With DFT (r2SCAN), we obtain for intermetallic Ni3Sn2Bi2 (C2/m, no. 12) a DOS within ~0.2 eV of EF of 0.430 states/eV per atom.
With DFT (r2SCAN), we obtain for ruthenium nickel germanide (RuNiGe2) (P4/mmm, no. 123) (+5.4% shear strain between [110] and [001]) a DOS within ~0.2 eV of EF of 0.458 states/eV per atom, an avg. Fermi velocity vF of 4.452 10⁵ m/s, a strain-induced change in total energy of 3.961 meV/atom and a shearing stress (τ) of 1.929 GPa.